W2SSe3 (space group No. 10), two-dimensional crystal, 1 layer
functional: revPBE
calculated smallest direct gap: 1.707 eV

Al3NP2 (space group No. 156), N-site O, 1 in 4
functional: r²SCAN
calculated widest gap near the Fermi level: 0.312 eV
calculated gap between filled and empty levels: 0.000 eV

CdSnTe3 (space group No. 160), (11-20)-oriented surface, 8.8 Å film
functional: GGA-PBEsol
electron affinity: 4.0 eV

Al4As3P (space group No. 215)
functional: r²SCAN
formation energy: -0.7 eV per atom

CuAl7 (space group No. 12), neutral Cu-on-Al antisite defect (site 2 of 4), 32-atom cell
functional: optB88-vdW
density of states within about 0.4 eV of the Fermi level: 0.364 states/eV per atom

CsO2 (space group No. 139), neutral Cs vacancy defect, under -2% of biaxial strain in the (001) plane, 24-atom cell, Cs-rich
functional: r2SCAN+SOC
remark: doubtful: it includes the strain energy of another functional's geometry
formation energy: 3.8 eV

InYAl2N4 (space group P-42m), neutral Y vacancy, 32-atom cell
functional: GGA-PBE
remark: doubtful
largest spin moment on one atom: 0.228 μB

Sc2TiSiO7 (space group No. 8), (010)-oriented surface, 4.3 Å film
functional: GLLB-SC
calculated smallest direct gap: 6.314 eV

MgCdZnTe3 (space group No. 156), neutral Zn-on-Cd antisite defect, 24-atom cell, from the pure elements
functional: GGA-PBE
formation energy: 0.0 eV

GeSiN2O (space group Cc), (010) surface, 8.5 Å film
functional: GGA-PBEsol
surface energy: 1.9 J/m²

Cs2Pb2BrCl5 (space group No. 139)
functional: GGA-PBEsol
volume: 36 Å³ per atom

BN (space group P-6m2), neutral N vacancy (site 1 of 2), 36-atom cell, N-rich
functional: PET-OMat-S (machine-learned potential)
remark: doubtful: it includes the strain energy of another functional's geometry
formation energy: 7.3 eV

calcite-type VBO3, vanadium-site Ti, 1 in 8
functional: GGA-PBEsol
density of states within about 0.4 eV of the Fermi level: 0.429 states/eV per atom
spin polarisation near the Fermi level: 98.50 %
net spin moment of the cell: 15 μB
largest spin moment on one atom: 1.983 μB

ScAlO3 (space group No. 161)
functional: GGA-PBEsol
calculated smallest direct gap: 4.753 eV

Cd4Se3Te (space group No. 8), Se-site Br (site 2 of 3), 1 in 12
functional: GGA-PBEsol
substitution energy: 0.5 eV

wurtzite AlN, neutral interstitial Al, 36-atom cell, Al-rich
functional: PET-OMat-S (machine-learned potential)
formation energy: 8.6 eV